Simulation summary

[DFT (PBE)] rubidium silver indium bromide (Rb₂AgInBr₆) (Fm3̄m) (remark: doubtful: so small a gap may close between the k-points): computed band gap = 0.05 eV
[HSEsol] (001)-oriented rutile TiO₂ surface (P4₂/mnm), 7.4 Å film: computed band gap = 3.01 eV; vs measured: bulk TiO2 (rutile, P42/mnm): band gap 3.0 eV (direct)